Calculated properties

crystal; symmetry; system; functional; remark; result
CaCo4As2; -; (100) film, about 14 Å thick (on the ordered crystal's own axes), with Bi for the outermost As; DFT (PBEsol); -; work function 3.91 eV
PtBaAs2O8; C2/m; -; hybrid DFT (HSE06); -; "theoretical widest gap near the Fermi level 3.371 eV; theoretical gap between filled and empty levels 3.371 eV"
USbTe; P4/nmm; (100) surface, 6.4 Å film; DFT (PBEsol); -; net moment 0.78 μB per atom
PtRh2MgB; P4/mmm; gallium-for-boron substitution, substituted fraction x = 1/8; DFT (PBEsol); -; density of states within about 0.4 eV of the Fermi level 0.655 states/eV per atom
PdRa2O3 (0 1 0) surface; Immm; thickness t = 8.2 Å; DFT (PBEsol); -; surface energy 0.84 J/m²
SnSbTe3; P21/m; -; r2SCAN+rVV10; -; volume 32.4 Å³ per atom
RuTa2 (1 1 0) surface; P4/mmm; thickness t = 4.5 Å; hybrid DFT (HSE06); doubtful: it includes the strain energy of another functional's geometry; surface energy 2.67 J/m²
Nb3MoS7Se; R3m; neutral S vacancy (site 4 of 7), 36-atom cell; GFN1-xTB (tight binding); -; density of states within about 0.4 eV of the Fermi level 0.747 states/eV per atom
CsLaTe2; R3m; Bi substituting for Te (site 1 of 2), 1 in 14; DFT (PBEsol); -; "net spin moment of the cell 1 μB; largest spin moment on one atom 0.371 μB"
ScRbCs2F6 (1 1 0) surface; Fm-3m; thickness t = 6.6 Å; DFT (LDA); -; ionization potential 6.85 eV
alpha-Cr2Ti; -; -; r2SCAN+SOC; -; density of states within about 0.4 eV of the Fermi level 0.593 states/eV per atom
Pt3Ni4; R-3m; (11-20) surface, 4.0 Å film; DFT (PBEsol); -; work function 5.01 eV
Y5Ni2Te; Fmmm; -; vdW-DF-cx; -; density of states within about 0.4 eV of the Fermi level 1.007 states/eV per atom
Zr3Fe2Au; P4/mmm; (101) surface, 8.9 Å film; hybrid DFT (HSE06); -; theoretical band gap 0.00 eV
SnCu6O8; Fm-3m; neutral vacancy on the oxygen sublattice, 30-atom supercell, referenced to the pure elements; MS-B86bl; doubtful: it includes the strain energy of another functional's geometry; defect formation energy 1.71 eV
Y2Se3 (0 1 0) surface; C2/c; thickness t = 12.0 Å; mBEEF; -; electron affinity 3.51 eV